With DFT-PBE, we obtain for BVSi2 in R3m a calculated E_gap of 0.00 eV.